DFT results

Cd3Mg2S2Se4Zn (P1) by DFT-r2SCAN → volume 26 Å³ per atom